At the HSE06 + SOC level, electrons in GeO (space group Pmn21) shows a Seebeck coefficient at 900 K and a carrier concentration of 1e+18 cm⁻³ of -654 μV K⁻¹, a Seebeck coefficient at 900 K and a carrier concentration of 1e+19 cm⁻³ of -456 μV K⁻¹, a Seebeck coefficient at 900 K and a carrier concentration of 1e+20 cm⁻³ of -262 μV K⁻¹ and a Seebeck coefficient at 900 K and a carrier concentration of 1e+21 cm⁻³ of -99 μV K⁻¹.
According to r2SCAN + SOC, electrons in BaBiSe2F (space group P4/nmm) (remark: The undoped crystal's own electrons and holes change the coefficient by 10 μV/K or more up to 10¹⁹ per cm³ at 600 K and up to 10¹⁹ at 900 K, and the second set's often at heavier doping and lower temperature too. Those values hang on the gap, and on giving electrons and holes the same relaxation time. r2SCAN usually makes a gap too narrow. HSE06 gives these bands a gap of 0.54 eV) has a Seebeck coefficient at 900 K and a carrier concentration of 1e+18 cm⁻³ of -235 μV K⁻¹, a Seebeck coefficient at 900 K and a carrier concentration of 1e+19 cm⁻³ of -244 μV K⁻¹, a Seebeck coefficient at 900 K and a carrier concentration of 1e+20 cm⁻³ of -173 μV K⁻¹ and a Seebeck coefficient at 900 K and a carrier concentration of 1e+21 cm⁻³ of -74 μV K⁻¹.
According to r2SCAN + SOC, holes in La2Ti4O11 (space group C2/c) has a Seebeck coefficient at 900 K and a carrier concentration of 1e+18 cm⁻³ of 831 μV K⁻¹, a Seebeck coefficient at 900 K and a carrier concentration of 1e+19 cm⁻³ of 633 μV K⁻¹, a Seebeck coefficient at 900 K and a carrier concentration of 1e+20 cm⁻³ of 434 μV K⁻¹ and a Seebeck coefficient at 900 K and a carrier concentration of 1e+21 cm⁻³ of 238 μV K⁻¹.
According to HSE06 + SOC, free holes in PbReO4Cl (space group #31) has a Seebeck coefficient at 900 K and a carrier concentration of 1e+18 cm⁻³ of 789 μV K⁻¹, a Seebeck coefficient at 900 K and a carrier concentration of 1e+19 cm⁻³ of 591 μV K⁻¹, a Seebeck coefficient at 900 K and a carrier concentration of 1e+20 cm⁻³ of 393 μV K⁻¹ and a Seebeck coefficient at 900 K and a carrier concentration of 1e+21 cm⁻³ of 200 μV K⁻¹.
At the r2SCAN + SOC level, conduction electrons in K2NaInP2 (space group #72) shows a Seebeck coefficient at 900 K and a carrier concentration of 1e+18 cm⁻³ of -557 μV K⁻¹, a Seebeck coefficient at 900 K and a carrier concentration of 1e+19 cm⁻³ of -368 μV K⁻¹, a Seebeck coefficient at 900 K and a carrier concentration of 1e+20 cm⁻³ of -230 μV K⁻¹ and a Seebeck coefficient at 900 K and a carrier concentration of 1e+21 cm⁻³ of -136 μV K⁻¹.
At the r2SCAN + SOC level, conduction electrons in CuHg2GaSe4 (space group #121) (remark: The undoped crystal's own electrons and holes change the coefficient by 10 μV/K or more up to 10¹⁸ per cm³ at 300 K, up to 10¹⁹ at 600 K and up to 10¹⁹ at 900 K, and the second set's often at heavier doping and lower temperature too. Those values hang on the gap, and on giving electrons and holes the same relaxation time. r2SCAN can close a real gap) shows a Seebeck coefficient at 900 K and a carrier concentration of 1e+18 cm⁻³ of -63 μV K⁻¹ and a Seebeck coefficient at 900 K and a carrier concentration of 1e+19 cm⁻³ of -76 μV K⁻¹.
According to r2SCAN + SOC, holes in chalcopyrite InAlAs2 (space group I-42d) has a Seebeck coefficient at 900 K and a carrier concentration of 1e+18 cm⁻³ of 663 μV K⁻¹, a Seebeck coefficient at 900 K and a carrier concentration of 1e+19 cm⁻³ of 466 μV K⁻¹, a Seebeck coefficient at 900 K and a carrier concentration of 1e+20 cm⁻³ of 276 μV K⁻¹ and a Seebeck coefficient at 900 K and a carrier concentration of 1e+21 cm⁻³ of 126 μV K⁻¹.
At the r2SCAN + SOC level, free holes in CaBeB2O5 (space group #14) (remark: The holes are so heavy that they may hop rather than move in bands, which the calculation assumes) shows a Seebeck coefficient at 900 K and a carrier concentration of 1e+18 cm⁻³ of 855 μV K⁻¹, a Seebeck coefficient at 900 K and a carrier concentration of 1e+19 cm⁻³ of 657 μV K⁻¹, a Seebeck coefficient at 900 K and a carrier concentration of 1e+20 cm⁻³ of 458 μV K⁻¹ and a Seebeck coefficient at 900 K and a carrier concentration of 1e+21 cm⁻³ of 261 μV K⁻¹.